{"compound": "O6 V2 Zn1", "space_group": "C2", "method": "r2SCAN+rVV10", "net magnetic moment μ [μ_B/atom]": 0.00}
{"compound": "As2 K2 Mo1", "space_group": "R-3", "method": "DFT-r2SCAN", "net magnetic moment μ [μ_B/atom]": 0.00}
{"compound": "Ba2CuRhN2", "space_group": "C2/c", "method": "DFT-r2SCAN", "net magnetic moment μ [μ_B/atom]": 0.00}
{"compound": "ordered Sr0.5Ca0.5PdH2", "space_group": "Pmma", "method": "DFT-r2SCAN", "net magnetic moment μ [μ_B/atom]": 0.00}
{"compound": "Ca1 Pd1 Si3", "space_group": "I4mm", "method": "DFT-r2SCAN", "net magnetic moment μ [μ_B/atom]": 0.00}
{"compound": "Au1 F4 Na1", "space_group": "P4/mbm", "method": "DFT-PBEsol", "net magnetic moment μ [μ_B/atom]": 0.00}
{"compound": "ScCoC2", "space_group": "Amm2", "method": "DFT-r2SCAN", "net magnetic moment μ [μ_B/atom]": 0.00}
{"compound": "In1 Li2 Mg2", "space_group": "R3m", "method": "DFT-PBEsol", "net magnetic moment μ [μ_B/atom]": 0.00}
{"compound": "La1 Ni1 Sn1", "space_group": "P-6m2", "method": "DFT-r2SCAN", "net magnetic moment μ [μ_B/atom]": 0.00}
{"compound": "Al6 F4 Li5", "space_group": "P-3m1", "method": "r2SCAN+rVV10", "net magnetic moment μ [μ_B/atom]": 0.00}
{"compound": "Cu1 H4 Rh1", "space_group": "P4/mmm", "method": "DFT-r2SCAN", "net magnetic moment μ [μ_B/atom]": 0.00}
{"compound": "Mg6 N2 P1 Sb1", "space_group": "I-42m", "method": "DFT-r2SCAN", "net magnetic moment μ [μ_B/atom]": 0.00}
{"compound": "Pa1 Pd2 Rh1", "space_group": "P4/mmm", "method": "DFT-PBEsol", "net magnetic moment μ [μ_B/atom]": 0.00}
{"compound": "As1 Ca2 Te4 Tl1", "space_group": "Cm", "method": "DFT-r2SCAN", "net magnetic moment μ [μ_B/atom]": 0.00}
{"compound": "ordered Hf0.4Zr0.6Si", "space_group": "Cmcm", "method": "DFT-r2SCAN", "net magnetic moment μ [μ_B/atom]": 0.00}
{"compound": "VO2F", "space_group": "Pnma", "method": "r2SCAN+rVV10", "net magnetic moment μ [μ_B/atom]": 0.00}